Computed values

Q: What does DFT-LDA give for Ge2RhSe2Te2 in C2/m?
A: The density of states N(E) averaged over approximately EF ± 0.2 eV is 0.371 states/eV per atom.

Task: estimate the DFT (r2SCAN) result for Cu5Pt7 in P3m1.
Answer: formation energy per atom -0.05 eV/atom

Q: What does DFT (r2SCAN) give for PtCu3 in P4/nmm (+2.4% biaxial strain in the (001) plane, other dimensions held)?
A: The mean distance to the closest neighbouring atom is 2.555 Å, the distance from platinum to the closest atom in its first coordination shell is 2.647 Å and the distance from platinum to the furthest atom in its first coordination sphere is 2.855 Å.

Task: estimate the EAM (force field) result for CoAg6 in R-3m.
Answer: stiffness matrix element C44 30.00 GPa, Hill-averaged Poisson ratio 0.353, longitudinal sound speed in the polycrystalline material 3.938 km s⁻¹, transverse sound velocity vt of the polycrystalline aggregate 1.878 km s⁻¹ and Debye temperature (elastic) 248.1 K